## chromium tungsten nitride CrWN<sub>2</sub> (Cm), iron-for-chromium substitution, sublattice concentration 1/8
r2SCAN results
remark: doubtful: it includes the strain energy of another functional's geometry
substitution energy: 0.80 eV

## As<sub>5</sub>Ga<sub>6</sub>P (Pm), tellurium-for-arsenic substitution (site 3 of 5), sublattice concentration 1/10
PET-OMat-S (machine-learned potential) results
substitution energy: 0.46 eV

## beta-K2SO4-type barium orthosilicate, indium-for-silicon substitution, sublattice concentration 1/4
vdW-DF-cx results
remark: doubtful: it includes the strain energy of another functional's geometry
substitution energy: 8.04 eV

## lanthanum lutetium scandium oxide La<sub>2</sub>LuScO<sub>6</sub> (P-6m2), sulfur-for-oxygen substitution (next to 3 Lu), sublattice concentration 1/24
HSE06 results
substitution energy: 3.28 eV

## Pt-Al compound Pt<sub>3</sub>Al (P4/mbm), lead-for-aluminum substitution, sublattice concentration 1/8
MS1 results
remark: doubtful
substitution energy: 3.29 eV

## stannite Cu2CdGeSe4 (I-42m), Mg substituting for Ge, 1 in 5
r2SCAN results
substitution energy: -1.26 eV

## gadolinium cobalt silicide GdCoSi<sub>3</sub> (I4mm), nickel-for-silicon substitution (5-fold site), sublattice concentration 1/15
HSE06 results
remark: doubtful: it includes the strain energy of another functional's geometry
substitution energy: -0.02 eV

## gallium aluminum arsenide Ga<sub>2</sub>AlAs<sub>3</sub> (C222<sub>1</sub>), silicon-for-gallium substitution (site 1 of 2), sublattice concentration 1/8
LDA results
remark: doubtful: it includes the strain energy of another functional's geometry
substitution energy: 1.28 eV